Simulation summary

| formula | symmetry | method | result |
|---|---|---|---|
| Sr2Ag2NpS5 | C2/m | DFT (r2SCAN) | silver 4d occupation number per atom 9.8; band center ε_4d − E_VBM of occupied Ag states -3.42 eV; neptunium 6d occupation number per atom 2.3; neptunium 5f occupation number per atom 4.0; band center ε_5f − E_VBM of occupied Np states -0.95 eV; sulfur 3p occupation number per atom 4.9 |
| Rb3LiTl2F9 | P-3m1 | DFT (r2SCAN) | fluorine 2p occupation number per atom 5.7; normalized first moment of the occupied F 2p projected density of states about EF -4.71 eV |